Relaxed structures from a DFT study of interstitial F in Ga3AlP4 (P-43m)

They can include metastable forms and reference structures, such as a clean host or a free molecule. Learned potentials proposed many of the starting structures, and made any amorphous part.

A periodic cell (Al6FGa18P24, charge +1), relaxed in HSE06 with forces of up to 0.38 eV/Å left:
49
Lattice="-5.4595 -5.4595 5.4595 -5.4595 5.4595 5.4595 -5.4595 0 -10.9189" pbc="T T T"
P -9.542 -1.359 -6.808
P -6.808 1.373 -6.833
Ga -8.054 -2.61 -5.495
Al -10.905 0.011 -5.452
Al -5.43 0.044 -5.468
Ga -8.184 2.722 -5.446
F -10.38 -4.638 -4.636
P -12.251 -1.365 -4.089
P -6.756 -1.298 -4.06
P -9.535 1.357 -4.09
P -9.2 -3.734 -3.735
Ga -2.779 0 -2.789
Ga -5.42 -2.707 -2.708
Ga -13.631 0.006 -2.732
Ga -8.157 0.043 -2.708
Ga -10.899 2.721 -2.745
Ga -10.916 -2.563 -2.563
P -4.075 -1.357 -1.355
P -12.259 1.365 -1.355
P -6.799 1.39 -1.351
P -9.56 4.108 -1.368
P -6.761 -4.056 -1.305
P -9.497 -1.26 -1.263
Ga -8.148 -2.698 0.042
Al -5.451 -0.004 -0.009
Ga -8.186 2.735 -0.002
Al -10.902 0.061 0.067
P -9.558 -4.053 1.342
P -4.088 1.347 1.342
P -12.268 -1.354 1.365
P -6.785 -1.348 1.392
P -9.526 1.396 1.402
P -6.832 4.087 1.367
Ga -10.9 -2.712 2.745
Ga -5.432 -2.738 2.732
Ga -8.169 0 2.744
Ga -2.732 0.008 2.714
Ga -5.462 2.689 2.692
Ga -13.523 -0.037 2.848
P -6.887 -4.091 4.012
P -4.071 4.042 4.045
P -9.529 -1.36 4.109
P -6.813 1.361 4.102
Al -5.763 5.158 5.164
Ga -8.178 -2.742 5.469
Al -10.906 -0.029 5.484
Ga -8.238 2.664 5.455
P -9.569 1.325 6.841
P -6.898 4.008 6.832

A periodic cell (Al6FGa18P24, net moment 1 μB), relaxed in HSE06 with forces of up to 0.38 eV/Å left:
49
Lattice="-5.4595 -5.4595 5.4595 -5.4595 5.4595 5.4595 -5.4595 0 -10.9189" pbc="T T T"
P -6.814 1.378 -6.853
P -9.546 -1.358 -6.811
Ga -8.077 -2.618 -5.473
Al -5.412 0.07 -5.493
Ga -8.19 2.721 -5.462
Al -10.91 0.003 -5.449
F -10.399 -4.708 -4.631
P -12.26 -1.368 -4.09
P -6.726 -1.26 -4.097
P -9.536 1.357 -4.092
P -8.964 -3.526 -3.534
Ga -2.787 -0.002 -2.799
Ga -5.458 -2.699 -2.707
Ga -13.628 -0.009 -2.71
Ga -8.162 0.017 -2.718
Ga -10.915 2.717 -2.75
Ga -10.895 -2.607 -2.619
P -4.085 -1.362 -1.361
P -6.809 1.386 -1.362
P -9.56 4.105 -1.382
P -9.529 -1.25 -1.262
P -12.264 1.37 -1.343
Ga -8.141 -2.686 0.009
Al -5.454 -0.001 -0.017
Ga -8.202 2.73 -0.012
Al -10.909 0.067 0.076
P -9.542 -4.038 1.324
P -4.088 1.342 1.334
P -12.279 -1.357 1.364
P -6.785 -1.345 1.386
P -9.54 1.405 1.414
P -6.841 4.072 1.363
Ga -10.906 -2.716 2.73
Ga -5.441 -2.742 2.737
Ga -8.178 -0.003 2.739
Ga -2.73 -0.008 2.707
Ga -5.465 2.678 2.688
Ga -13.544 -0.012 2.825
P -6.897 -4.106 3.999
P -4.096 4.03 4.038
P -9.534 -1.368 4.107
P -6.82 1.351 4.1
P -12.195 1.373 4.182
Al -5.746 5.192 5.212
Ga -8.17 -2.75 5.458
Al -10.893 -0.039 5.506
Ga -8.257 2.648 5.453
P -6.924 3.98 6.818
P -9.567 1.31 6.861

A periodic cell (Al6FGa18P24, charge -1), relaxed in HSE06 with forces of up to 0.32 eV/Å left:
49
Lattice="-5.4595 -5.4595 5.4595 -5.4595 5.4595 5.4595 -5.4595 0 -10.9189" pbc="T T T"
P -6.82 1.351 -6.84
Ga -8.155 -2.766 -5.461
Al -10.914 -0.014 -5.457
Al -5.47 -0.005 -5.453
Ga -8.195 2.678 -5.468
P -9.593 -4.082 -4.086
P -6.841 -1.328 -4.08
P -9.561 1.343 -4.097
P -4.083 1.35 -4.103
Ga -10.908 2.747 -2.768
Ga -10.909 -2.697 -2.698
Ga -8.225 -0.017 -2.687
Ga -2.726 -0.011 -2.737
Ga -5.451 2.676 -2.724
P -12.303 1.383 -1.493
P -15.001 -1.357 -1.359
P -4.097 -1.36 -1.367
P -9.562 4.09 -1.356
P -6.841 -4.082 -1.335
P -9.644 -1.286 -1.276
P -6.815 1.344 -1.349
Ga -8.225 -2.698 -0.012
Al -5.453 -0.009 0.009
Ga -8.153 2.745 -0.008
Al -11.095 0.174 0.175
F -12.166 1.245 1.24
P -1.361 -1.35 1.337
P -12.305 -1.49 1.386
P -6.813 -1.377 1.365
P -9.431 1.383 1.388
P -4.092 1.364 1.363
P -6.796 4.104 1.365
Ga -5.448 -2.729 2.722
Ga -13.628 -0.008 2.701
Ga -8.143 -0.006 2.742
Ga -2.729 -0.01 2.723
Ga -10.921 2.698 2.695
Ga -5.445 2.735 2.736
P -6.823 -4.094 4.076
P -9.56 -1.362 4.084
P -4.094 -1.366 4.093
P -6.8 1.367 4.112
Ga -8.194 -2.735 5.442
Ga -8.187 2.739 5.446
Al -5.463 -5.438 5.454
Al -10.927 0.018 5.45
P -6.828 -1.382 6.806
P -9.558 1.368 6.799
Ga -8.197 -0.007 8.138

A periodic cell (Al6FGa18P24, charge +1), relaxed in DD-RSH-CAM with forces of up to 0.27 eV/Å left:
49
Lattice="-5.4595 -5.4595 5.4595 -5.4595 5.4595 5.4595 -5.4595 0 -10.9189" pbc="T T T"
P -9.544 -1.358 -6.813
P -6.809 1.371 -6.834
Ga -8.055 -2.607 -5.5
Al -10.904 0.003 -5.451
Al -5.433 0.042 -5.471
Ga -8.182 2.721 -5.444
F -10.361 -4.64 -4.641
P -12.253 -1.367 -4.09
P -6.754 -1.298 -4.061
P -9.541 1.356 -4.095
P -9.213 -3.748 -3.749
Ga -2.778 -0.002 -2.787
Ga -5.421 -2.707 -2.705
Ga -13.63 0.005 -2.731
Ga -8.16 0.042 -2.712
Ga -10.898 2.72 -2.742
Ga -10.918 -2.563 -2.563
P -12.259 1.362 -1.353
P -6.8 1.388 -1.352
P -9.561 4.105 -1.362
P -6.762 -4.059 -1.303
P -9.498 -1.258 -1.262
P -4.081 -1.349 -1.348
Ga -8.151 -2.7 0.043
Al -5.455 0.002 -0.006
Ga -8.188 2.732 0.003
Al -10.906 0.058 0.066
P -9.561 -4.062 1.338
P -4.09 1.35 1.343
P -12.268 -1.355 1.365
P -6.785 -1.345 1.389
P -9.533 1.389 1.401
P -6.828 4.093 1.361
Ga -10.897 -2.714 2.743
Ga -5.432 -2.737 2.73
Ga -8.167 0.003 2.745
Ga -2.732 0.01 2.713
Ga -5.464 2.693 2.693
Ga -13.526 -0.041 2.85
P -6.884 -4.09 4.018
P -9.533 -1.355 4.108
P -6.803 1.356 4.107
P -4.071 4.045 4.05
Al -5.751 5.172 5.177
Ga -8.18 -2.738 5.469
Al -10.901 -0.024 5.483
Ga -8.234 2.666 5.45
P -9.564 1.328 6.84
P -6.893 4.011 6.832

A periodic cell (Al6FGa18P24, net moment 1 μB), relaxed in DD-RSH-CAM with forces of up to 0.41 eV/Å left:
49
Lattice="-5.4595 -5.4595 5.4595 -5.4595 5.4595 5.4595 -5.4595 0 -10.9189" pbc="T T T"
P -6.814 1.375 -6.855
P -9.55 -1.36 -6.818
Ga -8.074 -2.616 -5.482
Al -10.908 -0.004 -5.452
Al -5.414 0.069 -5.496
Ga -8.189 2.718 -5.462
F -10.402 -4.704 -4.621
P -12.259 -1.368 -4.093
P -6.725 -1.26 -4.098
P -9.545 1.356 -4.098
P -8.959 -3.524 -3.535
Ga -2.786 -0.005 -2.799
Ga -5.459 -2.703 -2.709
Ga -13.626 -0.011 -2.71
Ga -8.166 0.017 -2.724
Ga -10.916 2.717 -2.749
Ga -10.897 -2.606 -2.619
P -4.094 -1.355 -1.358
P -6.809 1.382 -1.362
P -9.563 4.104 -1.38
P -9.529 -1.249 -1.263
P -12.263 1.365 -1.344
Ga -8.144 -2.69 0.007
Al -5.454 0.006 -0.012
Ga -8.204 2.728 -0.012
Al -10.91 0.065 0.074
P -9.547 -4.046 1.323
P -4.087 1.347 1.336
P -12.278 -1.356 1.358
P -6.786 -1.343 1.38
P -9.542 1.397 1.411
P -6.837 4.074 1.357
Ga -10.907 -2.716 2.728
Ga -5.446 -2.743 2.735
Ga -8.176 -0.003 2.741
Ga -2.73 -0.007 2.706
Ga -5.465 2.684 2.693
Ga -13.542 -0.016 2.827
P -6.895 -4.11 4.005
P -4.097 4.037 4.049
P -9.539 -1.366 4.108
P -6.813 1.347 4.105
P -12.193 1.368 4.184
Al -5.73 5.21 5.234
Ga -8.258 2.649 5.447
Ga -8.169 -2.746 5.457
Al -10.889 -0.038 5.508
P -6.922 3.981 6.816
P -9.563 1.312 6.861

A periodic cell (Al6FGa18P24, charge -1), relaxed in DD-RSH-CAM with forces of up to 0.50 eV/Å left:
49
Lattice="-5.4595 -5.4595 5.4595 -5.4595 5.4595 5.4595 -5.4595 0 -10.9189" pbc="T T T"
P -9.551 -1.368 -6.819
P -6.815 1.348 -6.84
Ga -8.15 -2.769 -5.457
Al -10.913 -0.015 -5.457
Al -5.469 -0.004 -5.455
Ga -8.195 2.677 -5.469
P -9.597 -4.084 -4.089
P -6.838 -1.322 -4.083
P -9.562 1.339 -4.099
P -4.084 1.347 -4.108
Ga -10.906 2.749 -2.769
Ga -10.906 -2.694 -2.695
Ga -8.228 -0.02 -2.683
Ga -2.728 -0.014 -2.737
Ga -5.449 2.675 -2.724
P -12.3 1.381 -1.491
P -15.003 -1.353 -1.355
P -4.106 -1.362 -1.368
P -9.56 4.098 -1.358
P -6.839 -4.084 -1.33
P -9.655 -1.275 -1.265
P -6.812 1.34 -1.347
Ga -8.227 -2.694 -0.015
Al -5.452 -0.011 0.009
Ga -8.153 2.747 -0.011
Al -11.102 0.181 0.181
F -12.167 1.247 1.241
P -1.36 -1.349 1.333
P -12.302 -1.488 1.384
P -6.81 -1.376 1.362
P -9.432 1.382 1.385
P -4.094 1.36 1.361
P -6.793 4.106 1.363
Ga -5.446 -2.729 2.725
Ga -13.624 -0.003 2.697
Ga -8.142 -0.007 2.742
Ga -2.729 -0.012 2.724
Ga -10.926 2.694 2.69
Ga -5.445 2.735 2.737
P -6.822 -4.098 4.077
P -9.564 -1.359 4.086
P -6.797 1.363 4.115
Ga -8.195 -2.736 5.442
Ga -8.189 2.739 5.444
Al -5.464 -5.437 5.453
Al -10.927 0.018 5.451
P -6.824 -1.382 6.803
P -9.56 1.365 6.797
Ga -8.196 -0.009 8.138
